H_i defect in a W(001)–orthorhombic Hf0.5Zr0.5O2–W(001) heterostructure, 3.0 Å inside the electrode from interface 1, 7.5×10¹³ per cm² | r²SCAN (remark: one site in one model) | nearest-neighbour distance of the H atom (H–W) 1.85 Å | Q_Bader(H) -0.59 e